DFT results

CuLiO₂ (P2₁/m) was studied in r2SCAN+U+rVV10, where its volumetric mass density equals 4.54 g/cc and its formation energy with respect to competing phases equals 40 meV atom⁻¹. Ti₃N₂ (C2/m) was studied in r2SCAN, where its volumetric mass density equals 5.05 g/cc, its formation energy with respect to competing phases equals 5 meV atom⁻¹, its cohesive energy equals 6.40 eV/atom and its D(E_F) equals 0.55 per eV per atom.